DFT results

According to rev-vdW-DF2, CHNH on Ni(111) has a shortest bond from adsorbate C to surface Ni of 1.86 Å, a shortest bond from adsorbate N to surface Ni of 1.91 Å, a C-H bond length within the adsorbate of 1.10 Å, a C-N bond length within the adsorbate of 1.35 Å and a N-H bond length within the adsorbate of 1.03 Å.
According to rev-vdW-DF2, SiHCH2CHCH2 adsorbed on Ni-terminated δ-Ni2Si(100) (axes b < a < c) has a shortest bond from adsorbate C to surface Ni of 2.04 Å, a shortest bond from adsorbate Si to surface Ni of 2.23 Å, a shortest bond from adsorbate Si to surface Si of 2.82 Å, a shortest bond from adsorbate H to surface Ni of 1.65 Å, a longest C-C bond length within the adsorbate of 1.51 Å and a C-Si bond length within the adsorbate of 1.93 Å.